α-Al₂O₃(0001)-supported Zn_6 cluster (bare support), most stable flat-lying geometry / r²SCAN+rVV10 (remark: the flat form isn't level) / shortest Zn-Zn distance within the cluster 2.51 Å / shortest distance to a surface O atom 2.19 Å / net Bader charge on the cluster 0.40 e / net Hirshfeld spin moment on the cluster 0.0 μB / adhesion energy against the free cluster frozen in this shape (positive if bound) 5.40 eV
Zn ad-cluster of 2 atoms on W(110), most stable structure that is 3D or stands on the surface / r²SCAN+rVV10 / shortest Zn-Zn distance within the cluster 2.45 Å / shortest distance to a surface W atom 2.58 Å / net Bader charge on the cluster 0.06 e / net Hirshfeld spin moment on the cluster 0.0 μB / adhesion energy against the free cluster frozen in this shape (positive if bound) 2.74 eV